Calculated properties

Compound & Space group & System & Functional & Remark & Result \\
\hline
SnHgS$_{2}$ & R3m & - & PBEsol & doubtful & effective mass of electrons 0.16 m0 \\
Zr$_{2}$NbN$_{3}$ & Immm & - & r2SCAN+D3(BJ) & - & heat of formation -1.75 eV per atom \\
ZnInAlS$_{4}$ & I-4 & -3% biaxial strain in the (100) plane & r2SCAN+D3(BJ)-ATM & - & ε$_{∞}$ (isotropic average) 5.205; orientationally averaged refractive index in the long-wavelength limit 2.281 \\
CoSn2 & I4/mcm & - & LDA+SOC & - & D(E) averaged from about 0.2 eV below to about 0.2 eV above E$_{F}$ 0.507 states/eV per atom \\
TaNb2Cr2Mo & Cmmm & -2.4% biaxial strain in the (010) plane & LDA & - & D(E) averaged from about 0.2 eV below to about 0.2 eV above E$_{F}$ 0.726 states/eV per atom; energy difference ΔE with respect to the unstrained lattice 20.51 meV atom⁻¹; mean in-plane stress σ$_{∥}$ (positive = tensile) -9.971 GPa \\
ordered SnWS$_{1.5}$Se$_{2.5}$ & Pm & - & rVV10 & - & density 6.458 g/cm3; average nearest-neighbor distance ⟨d$_{NN}$⟩ 2.596 Å; lattice parameter a 6.274 Å; cell parameter along the b axis 3.557 Å; cell parameter along the c axis 12.63 Å; angle between the a and c axes of the conventional cell 91.25 deg \\
LaThN$_{2}$I & P2$_{1}$/m & at 2 GPa & HSE06 & - & lowest Γ-point phonon frequency excluding acoustic modes (imaginary reported as negative) 40.63 cm-1 \\
La$_{3}$P$_{2}$Te & Immm & - & OFR2 & - & calculated electronic band gap 0.00 eV \\
Sc2GaC & R3m & on the lattice of Ti2GaC & PBEsol & - & calculated electronic band gap 0.00 eV \\
Pb2Ge2STe3 & R3m & +1.2% biaxial strain in the (0001) plane & r²SCAN & - & average volume per atom 30.0 A^3/atom \\
MgRh$_{2}$NiC & P4/mmm & - & HSE06 & - & lowest Γ-point phonon frequency excluding acoustic modes (imaginary reported as negative) 125.1 cm-1 \\
Li$_{5}$InO$_{4}$ & P2/m & - & SevenNet-l3i5 (machine-learned potential) & - & lowest Γ-point phonon frequency excluding acoustic modes (imaginary reported as negative) 121.1 cm-1 \\
ordered GaSbS$_{1.5}$Te$_{1.5}$ & R-3m & - & r2SCAN+D3(BJ) & - & average volume per atom 24.7 A^3/atom \\
ZrTiMoCu & F-43m & - & MS-PBEl & - & D(E) averaged from about 0.2 eV below to about 0.2 eV above E$_{F}$ 0.750 states/eV per atom; Fermi-surface average of v$_{F}$ 3.740 10⁵ m/s \\
NbTi$_{3}$C$_{2}$ & Pm & - & r²SCAN & - & D(E) averaged from about 0.2 eV below to about 0.2 eV above E$_{F}$ 0.685 states/eV per atom; orientationally averaged unscreened plasma frequency 3.933 eV; orientationally averaged ρλ figure of merit 11.52 10⁻¹⁶ Ω m² \\
KAgF$_{6}$ & R-3m & - & PET-MAD-S 1.6+D3(BJ) (machine-learned potential) & - & average volume per atom 14.4 A^3/atom \\
MoPt$_{2}$Ni$_{2}$ & C2/m & - & HSE06 & - & heat of formation -0.16 eV per atom \\
Cu$_{3}$In$_{2}$Ge & P6/mmm & on the lattice of Ni3In2Ge & HSE06 & - & lowest Γ-point phonon frequency excluding acoustic modes (imaginary reported as negative) 54.92 cm-1 \\
BaPt4Cd & F-43m & -2% biaxial strain in the (001) plane & HSE06 & - & calculated electronic band gap 0.00 eV \\
ordered TiPtGe$_{0.5}$Si$_{0.5}$ & P-4m2 & -2.4% biaxial strain in the (001) plane & LDA & - & calculated electronic band gap 0.78 eV \\
Rb$_{2}$YScSe$_{4}$ & P2/m & - & PBEsol & - & heat of formation -1.68 eV per atom \\
Nb$_{7}$Cu & P4/mmm & on the lattice of Nb7Au & optB88-vdW & - & calculated electronic band gap 0.00 eV \\
ScSbSe & I4/mmm & - & optB88-vdW & - & heat of formation -1.03 eV per atom \\
Ga$_{2}$AlBN$_{4}$ & P3m1 & - & r2SCAN+SOC & - & average volume per atom 9.8 A^3/atom \\
RbScS$_{2}$O$_{8}$ & P-3m1 & - & PBE0-1/3+SOC & - & calculated electronic band gap 7.91 eV \\
Sr$_{2}$CaGaN$_{3}$ & P4/mmm & +5.4% shear strain between [110] and [001] & SOGGA & without LO-TO splitting & highest phonon wavenumber at q = 0 (without LO–TO splitting) 806 cm-1 \\
Ta$_{3}$In & Cmmm & - & r²SCAN & - & D(E) averaged from about 0.2 eV below to about 0.2 eV above E$_{F}$ 0.834 states/eV per atom; Fermi-surface average of v$_{F}$ 4.063 10⁵ m/s; orientationally averaged unscreened plasma frequency 5.189 eV; orientationally averaged ρλ figure of merit 9.793 10⁻¹⁶ Ω m² \\
ordered Cd$_{0.5}$Mg$_{0.5}$S$_{0.5}$Se$_{0.5}$ & R3m & - & MS-PBEl & - & average volume per atom 26.3 A^3/atom \\
ScAl$_{5}$N$_{6}$ & P3m1 & +3% biaxial strain in the (0001) plane & PBEsol & - & average volume per atom 11.4 A^3/atom \\
CsKAg$_{2}$ZrS$_{4}$ & P2 & - & r²SCAN & doubtful & hole effective mass m$_{h}$* harmonically averaged over directions 0.829 m0 \\
La2ZnSn & Pmm2 & - & BLYP & doubtful: it includes the strain energy of another functional's geometry & heat of formation -0.50 eV per atom \\
Ca$_{2}$SbBr & R-3m & - & LDA & doubtful: it includes the strain energy of another functional's geometry & heat of formation -1.52 eV per atom \\